Computed values

Re replacing Ga in monoclinic IGZO (InGaZnO4) (space group P2/m, #10) (Ga and Zn ordered in rows, charge +4, atom: In with 6 O at 2.12 to 2.53 Å, 3.8 Å from the defect) was studied in r2SCAN ΔSCF (remark: such values missed their lab check, which had only other elements), where its In 3d BE shift referenced to the same crystallographic site in the pristine host equals 1.26 eV, its In 3d core-level binding energy shift relative to the average over In sites in the perfect crystal equals 1.24 eV, its initial-state term of ΔEB(In 3d) (defective minus perfect crystal, same site) equals 1.32 eV and its ΔEB(In 3d) due to final-state effects (vs. the same site in the pristine host) equals -0.06 eV.